Simulation summary

Compound	Theory	Remark	Formation enthalpy [eV/atom]	observed
perovskite magnesium metagermanate	SCAN	doubtful: it includes the strain energy of another functional's geometry	-2.32	MgGeO3 (phase not stated): formation enthalpy -1208.3 kJ/mol, or -2.5046 eV/atom (298 K)